With MS1, we obtain for Ru₂Mn₂ScLuSi₄ (space group #21) a magnetic moment of 0.55 μB/atom.